Simulation summary

B20 nickel monosilicide; MGGAC; DOS near E_F (about ±0.4 eV) 0.320 states/eV per atom
Ni5GeSi in P4/mmm, Sn on the Ge site, 1 in 4; GGA-PBEsol; DOS near E_F (about ±0.4 eV) 0.453 states/eV per atom
TiSn2PtSe8 in P2/m, neutral Se vacancy (next to 1 Sn and 2 Ti), 24-atom cell; SOGGA11; DOS near E_F (about ±0.4 eV) 0.206 states/eV per atom
Sr2Au4Ge3As in P-4m2; HSE12s; DOS near E_F (about ±0.4 eV) 0.338 states/eV per atom